{"compound": "tetragonal MoRu2Sc3", "space_group": "P4/mmm, #123", "method": "PBEsol+DMFT", "calculated band gap Eg [eV]": 0.00}
{"compound": "cubic CuNiSb", "space_group": "F-43m, #216", "method": "HSE06", "softest optical mode frequency at q = 0 (negative if unstable) [cm^-1]": 141.1}